Cs4As2S5 in Cm by DFT-HSE06 -> calculated band gap 3.01 eV